| Formula | System | Theory | Remark | Infrared intensity (per cell, field normal to the surface) [km/mol] |
|---|---|---|---|---|
| α-cristobalite SiO2(101) with 4.9 single silanols per nm² | band of the Si-O stretch of OH bonded to Hf and Si (mixed with the torsion of OH bonded to Si; 2 modes per cell) at the reacting site before the step Hf-O-H* + ZrCl4 → Hf-O-ZrCl3* + HCl (earlier: HfCl4 binds at O-H and loses Cl as HCl, then H2O replaces the grafted group's Cl with OH, releasing HCl (three times)), 1.6 nm² cell | rev-vdW-DF2 | not checked against measurements | 18 |